Simulation summary

## a-SiO2 slab with a surface OH concentration of 4.1 per nm², reaction O-H* + O-Y(OH)2* → (O)2Y(OH)* + H2O (condensation; following O-H* + YCp3 → O-Y(C5H5)2* + CpH and then O-Y(C5H5)2* + H2O → O-Y(C5H5)(OH)* + CpH and then O-Y(C5H5)(OH)* + H2O → O-Y(OH)2* + CpH; the grafted Y is bonded to two O and one OH of the surface), simulation cell of area 1.45 nm²
RPBE//r²SCAN+rVV10 results
remark: not checked against measurements; a surface group had already gained or lost an atom, unlike in the equation; may be largely strain; one patch of a glass that a learned potential made; the starting fragment isn't quite the equation's
reaction energy ΔE with the products at infinite separation: 0.67 eV
reaction energy to the adsorbed products, before desorption: 0.08 eV
desorption energy of the gaseous byproduct: 0.59 eV

## Al(CH3)2ClF(ads) → Al(CH3)2F(ads) + Cl(ads) on RuAl(110) with mixed Al/Ru termination
optB88-vdW//rev-vdW-DF2 results
remark: this method puts whole depositions too far uphill; an adsorbate has partly split
ΔEr (each adsorbed species calculated separately): -0.48 eV

## loss of one H atom from adsorbed CH2CH to the surface, forming C2H2* and H*, on Al-terminated Ni2Al3(10-11)
r²SCAN+rVV10//rev-vdW-DF2 results
remark: not checked against measurements
ΔEr (each adsorbed species calculated separately): -0.28 eV

## the reaction HCOOH* → COOH* + H* on Rh(211) precovered with 5.6 Cl per nm², 1.07 nm² cell
RPBE//rev-vdW-DF2 results
remark: not checked against measurements; the layer rearranges into a higher form than its reference, and a lower one may exist
ΔEr (each adsorbed species calculated separately): 0.23 eV

## AlI2* + CuI* → AlI3* + Cu* over the Al/Cu-terminated (101) face of theta-CuAl2
r²SCAN+rVV10//rev-vdW-DF2 results
remark: this method puts whole depositions too far uphill
ΔEr (each adsorbed species calculated separately): 0.05 eV

## reaction SiH3Cl* → SiH2Cl* + H* on Si-terminated NbSi2(10-12) precovered with 7.8 CH3O per nm², A = 1.53 nm²
rev-vdW-DF2 results
remark: not checked against measurements; the surface itself rearranges; an adsorbed state may be short-lived; it may split as it lands
ΔEr (each adsorbed species calculated separately): 0.01 eV

## SiI3CH2CHCH2* dissociation into CH2CHCH2* and SiI3* on the Co/Si-terminated CoSi2(110) surface
r²SCAN+rVV10//rev-vdW-DF2 results
remark: not checked against measurements
ΔEr (each adsorbed species calculated separately): -0.93 eV

## CH3CH2CH3* dissociation to CH3CH2CH2* + H* at the (100) surface of iridium
optB88-vdW//rev-vdW-DF2 results
remark: not checked against measurements
ΔEr (each adsorbed species calculated separately): -0.27 eV